r2SCAN gives AgGaSe2O8 (C2/m) (ε_biax = -3% in the (001) plane, all other strains zero) a mean NN distance of 1.722 Å, a minimum distance from Se to its nearest neighbors of 1.608 Å and a maximum first-shell Se–neighbour separation r_max of 1.659 Å.
LDA gives LiY2AuO2Te2 (P-4m2) a me* of 0.80 mₑ.